Calculated properties

Task: estimate the SevenNet-0 (machine-learned potential) result for rhombohedral Ta3Mo2 [R-3m, no. 166].
Answer: shear modulus (Hill average) 34.42 GPa, Young's modulus (Hill average) 98.37 GPa, elastic constant C11 271.1 GPa, elastic constant C12 204.2 GPa, elastic constant C13 207.3 GPa and elastic constant C33 293.9 GPa